First-principles data

PBEsol predicts that N3TiW2 [R32] has a basal-plane resistivity due to electron-phonon scattering at 300 K of 19.95 uOhm cm, a phonon resistivity ρ_ph parallel to c at T = 300 K of 25.55 uOhm cm, an e-ph coupling constant of 0.427 and a 300 K electron mean free path of 6.360 nm.
r²SCAN predicts that Pt3SnSr2 [R-3m] (on the lattice of Sr2Rh3Sn) has a basal-plane resistivity due to electron-phonon scattering at 300 K of 27.55 uOhm cm, a phonon resistivity ρ_ph parallel to c at T = 300 K of 12.56 uOhm cm, an e-ph coupling constant of 0.433 and a 300 K electron mean free path of 7.215 nm.